DFT results

* Sn2HgBi2 (100) (P-1, no. 2), film thickness 13.2 Å: SCAN+rVV10 DOS within ~0.2 eV of E_F 0.461 states/eV per atom
* Fe6Co4PtNi (P4mm, no. 99), aluminum substituting for cobalt (site 3 of 4), 25% Al doping: DFT-HSE06 DOS within ~0.4 eV of E_F 0.301 states/eV per atom, spin polarization near E_F -29.67 %, total spin magnetic moment of the cell 25.93 Bohr magnetons, max. atomic spin moment m_s 3.527 Bohr magnetons